Simulation summary

Q: What does MACE-MPA-0 (machine-learned potential) give for tetragonal TiHf₂Al in No. 123?
A: The lowest optical phonon at the zone centre (negative if imaginary) is 81.28 cm⁻¹.

Q: What does DFT (r2SCAN) give for monoclinic LiSe₂ in No. 14?
A: The lowest optical phonon at the zone centre (negative if imaginary) is -53.89 cm⁻¹.

Q: What does PET-OMat-S (machine-learned potential) give for rhombohedral TaMgN₂ in No. 166?
A: The lowest optical phonon at the zone centre (negative if imaginary) is 197.7 cm⁻¹.

Q: What does DFT (r2SCAN) give for tetragonal CdAu₃Y₄ in No. 123?
A: The lowest optical phonon at the zone centre (negative if imaginary) is 38.26 cm⁻¹.

Task: estimate the DFT-PBEsol result for tetragonal Pd₂Nb₃ in No. 139 (+3% biaxial strain in the (001) plane, other dimensions held).
Answer: lowest optical phonon at the zone centre (negative if imaginary) 71.88 cm⁻¹

Task: estimate the DFT (r2SCAN) result for β-cristobalite SiO2 in I-42d.
Answer: lowest optical phonon at the zone centre (negative if imaginary) 140.3 cm⁻¹

Task: estimate the DFT (r2SCAN) result for tetragonal RhTi₂ in No. 139 (-1.2% biaxial strain in the (001) plane).
Answer: lowest optical phonon at the zone centre (negative if imaginary) 178.2 cm⁻¹

Q: What does DFT-PBEsol give for orthorhombic AuSr₂Ge in No. 38?
A: The lowest optical phonon at the zone centre (negative if imaginary) is 67.81 cm⁻¹, the electron-phonon coupling constant λ is 0.375 and the electrons' mean free path at 300 K is 5.158 nm.